SiMgO$_{x}$ glass (Si:Mg = 92:8) | r2SCAN+rVV10 (remark: a learned potential made the glass; the cells have voids) | electronic contribution to the dielectric constant: 2.22 | static dielectric constant (electronic + ionic): 4.33
indium gallium tin oxide glass (In$_{0.58}$Ga$_{0.3}$Sn$_{0.12}$O$_{1.56}$) | r2SCAN+rVV10 (remark: a learned potential made the glass) | electronic contribution to the dielectric constant: 4.20 | static dielectric constant (electronic + ionic): 14.6
amorphous Si63Al37 oxynitride with 19% N | r2SCAN+rVV10 (remark: a learned potential made the glass) | electronic contribution to the dielectric constant: 2.70 | static dielectric constant (electronic + ionic): 6.41
AlHfO$_{x}$ glass (Al:Hf = 58:42) | r2SCAN+rVV10 (remark: a learned potential made the glass) | electronic contribution to the dielectric constant: 3.57 | static dielectric constant (electronic + ionic): 14.0
AlZrNbO$_{x}$ glass (Al:Zr:Nb = 67:27:6) | r2SCAN+rVV10 (remark: a learned potential made the glass) | electronic contribution to the dielectric constant: 3.60 | static dielectric constant (electronic + ionic): 13.7
SnInAlGaO$_{x}$ glass (Sn:In:Al:Ga = 40:28:25:7) | r2SCAN+rVV10 (remark: a learned potential made the glass) | electronic contribution to the dielectric constant: 3.93 | static dielectric constant (electronic + ionic): 12.9
LaNbZrBiO$_{x}$ glass (La:Nb:Zr:Bi = 32:28:28:12) | r2SCAN+rVV10 (remark: a learned potential made the glass) | electronic contribution to the dielectric constant: 4.60 | static dielectric constant (electronic + ionic): 26.1
a-Zn0.62In0.17Ge0.15Ga0.06O1.265 | r2SCAN+rVV10 (remark: a learned potential made the glass) | electronic contribution to the dielectric constant: 4.03 | static dielectric constant (electronic + ionic): 13.0
Si–Sb–Se glass (15 at.% Si, 15 at.% Sb and 70 at.% Se) | r2SCAN+rVV10 (remark: a learned potential made the glass) | electronic contribution to the dielectric constant: 6.87 | static dielectric constant (electronic + ionic): 13.2
InSnMgSiO$_{x}$ glass (In:Sn:Mg:Si = 56:20:19:5) | r2SCAN+rVV10 (remark: a learned potential made the glass) | electronic contribution to the dielectric constant: 4.05 | static dielectric constant (electronic + ionic): 14.5
Ge–Sb–Se glass (13 at.% Ge, 5 at.% Sb and 82 at.% Se) | r2SCAN+rVV10 (remark: a learned potential made the glass) | electronic contribution to the dielectric constant: 7.26 | static dielectric constant (electronic + ionic): 10.9
amorphous Nb51Ti49 oxide | r2SCAN+rVV10 (remark: a learned potential made the glass) | electronic contribution to the dielectric constant: 5.19 | static dielectric constant (electronic + ionic): 30.8
AlHfSrO$_{x}$ glass (Al:Hf:Sr = 77:17:6) | r2SCAN+rVV10 (remark: a learned potential made the glass) | electronic contribution to the dielectric constant: 3.13 | static dielectric constant (electronic + ionic): 11.5
AlBSiZnO$_{x}$ glass (Al:B:Si:Zn = 41:32:20:7) | r2SCAN+rVV10 (remark: a learned potential made the glass) | electronic contribution to the dielectric constant: 2.43 | static dielectric constant (electronic + ionic): 5.70
amorphous Sn56Mg23Zn16W5 oxide | r2SCAN+rVV10 (remark: a learned potential made the glass) | electronic contribution to the dielectric constant: 3.96 | static dielectric constant (electronic + ionic): 14.3
amorphous Sb18As8Te47Se27 | r2SCAN+rVV10 (remark: a learned potential made the glass) | electronic contribution to the dielectric constant: 15.8 | static dielectric constant (electronic + ionic): 35.1
amorphous Si41B23Ca19Al17 oxide | r2SCAN+rVV10 (remark: a learned potential made the glass) | electronic contribution to the dielectric constant: 2.38 | static dielectric constant (electronic + ionic): 5.78
amorphous Al73Zr10Si9Li8 oxide | r2SCAN+rVV10 (remark: a learned potential made the glass) | electronic contribution to the dielectric constant: 2.93 | static dielectric constant (electronic + ionic): 8.84
aluminum lanthanum oxide glass (Al$_{0.87}$La$_{0.13}$O$_{1.5}$) | r2SCAN+rVV10 (remark: a learned potential made the glass) | electronic contribution to the dielectric constant: 2.98 | static dielectric constant (electronic + ionic): 10.9
HfLaYTiO$_{x}$ glass (Hf:La:Y:Ti = 35:25:25:15) | r2SCAN+rVV10 (remark: a learned potential made the glass) | electronic contribution to the dielectric constant: 4.33 | static dielectric constant (electronic + ionic): 21.7
AlSiO$_{x}$ glass (Al:Si = 72:28) | r2SCAN+rVV10 (remark: a learned potential made the glass) | electronic contribution to the dielectric constant: 2.64 | static dielectric constant (electronic + ionic): 7.24
amorphous Ta50Ti30La20 oxide | r2SCAN+rVV10 (remark: a learned potential made the glass) | electronic contribution to the dielectric constant: 4.63 | static dielectric constant (electronic + ionic): 25.2
zirconium germanium hafnium oxide glass (Zr$_{0.9}$Ge$_{0.05}$Hf$_{0.05}$O$_{2}$) | r2SCAN+rVV10 (remark: a learned potential made the glass) | electronic contribution to the dielectric constant: 4.68 | static dielectric constant (electronic + ionic): 23.9
ZnSiWSnO$_{x}$ glass (Zn:Si:W:Sn = 35:30:20:15) | r2SCAN+rVV10 (remark: a learned potential made the glass) | electronic contribution to the dielectric constant: 3.20 | static dielectric constant (electronic + ionic): 8.73
amorphous Si82B18 oxynitride with 31% N | r2SCAN+rVV10 (remark: a learned potential made the glass) | electronic contribution to the dielectric constant: 2.64 | static dielectric constant (electronic + ionic): 4.82
TaSiPbO$_{x}$ glass (Ta:Si:Pb = 69:21:10) | r2SCAN+rVV10 (remark: a learned potential made the glass) | electronic contribution to the dielectric constant: 3.79 | static dielectric constant (electronic + ionic): 15.7
Ge–Te–Se glass (34 at.% Ge, 42 at.% Te and 24 at.% Se) | r2SCAN+rVV10 (remark: a learned potential made the glass) | electronic contribution to the dielectric constant: 11.9 | static dielectric constant (electronic + ionic): 20.1
Si-Y-O-N glass (cation ratio Si:Y = 61:39, N/(N+O) = 0.57) | r2SCAN+rVV10 (remark: a learned potential made the glass) | electronic contribution to the dielectric constant: 4.03 | static dielectric constant (electronic + ionic): 13.0
amorphous Si64B36 oxide | r2SCAN+rVV10 (remark: a learned potential made the glass) | electronic contribution to the dielectric constant: 2.11 | static dielectric constant (electronic + ionic): 3.59
ZrYO$_{x}$ glass (Zr:Y = 84:16) | r2SCAN+rVV10 (remark: a learned potential made the glass) | electronic contribution to the dielectric constant: 4.64 | static dielectric constant (electronic + ionic): 24.2
Si-La-Al-O-N glass (cation ratio Si:La:Al = 56:36:8, N/(N+O) = 0.15) | r2SCAN+rVV10 (remark: a learned potential made the glass) | electronic contribution to the dielectric constant: 3.35 | static dielectric constant (electronic + ionic): 12.8
SnAlInO$_{x}$ glass (Sn:Al:In = 44:35:21) | r2SCAN+rVV10 (remark: a learned potential made the glass) | electronic contribution to the dielectric constant: 3.75 | static dielectric constant (electronic + ionic): 12.8